Simulation summary

[r2SCAN+rVV10] MgCp2 adsorbed on Si(111), with one Cl on each top Si atom, coverage 0.87 per nm², intact: surface deformation energy = 0.00 eV, adsorbate deformation energy = 0.00 eV, E_int between the deformed adsorbate and surface = -0.41 eV, nonlocal dispersion contribution to the adsorption energy = -0.31 eV